formula & case & theory & remark & energy to move that O into the electrode [eV] \\
\hline
polar Pca2_1 ZrO₂(001) slab between two CoAl(110) electrodes held at the same potential & 8 cation planes thick, CsCl-type CoAl strained to fit the film, abrupt single-domain model, polarization counted from cubic fluorite, polarized from bottom to top, with one O moved from the film's outermost layer into the electrode at the top interface, one per 80 Å², neutral cell & RPBE on r²SCAN+rVV10 geometries & the same calculation in r2SCAN+rVV10 missed its lab check; the electrode is strained by up to 6.5% & 3.04 \\
shorted metal-ferroelectric-metal structure of Pca2_1 Hf₀.₅Zr₀.₅O₂(001) with V-terminated VN(111) as top and bottom electrodes & 8 cation planes thick, ordered alloy, rock-salt VN strained to fit the film, abrupt single-domain model, polarization counted from cubic fluorite, polarized from bottom to top, with one O moved from the film's outermost layer into the electrode at the top interface, one per 79 Å², neutral cell & spin-polarized r²SCAN+rVV10 on geometries relaxed without spin & the same calculation in r2SCAN+rVV10 missed its lab check; an electrode reconstructed; the vacancy moved or changed its form; the defect may be spread over several sites; includes a change in the film far from the defect & 1.36 \\